DFT results

individual Ca atom on a free-standing 1H-MoSe<sub>2</sub> monolayer in which O occupies one Se site of the upper Se plane, at its deepest site / r²SCAN+rVV10 / signed height from the midplane of the layer, positive above 3.05 Å / electrons lost by Ca according to Bader charge analysis 1.38 e / Hirshfeld magnetic moment of Ca 0.30 μB / net magnetic moment (spin) 2 μB / shortest Ca-O distance 2.11 Å / shortest Ca-Se distance 2.91 Å